First-principles data

vdW-DF2 gives Ba2SnPbOs2O12 [C2] (remark: doubtful: it includes the strain energy of another functional's geometry) a mixing enthalpy with respect to P312 BaPbOsO6 and P312 BaSnOsO6 of 0.338 meV per atom.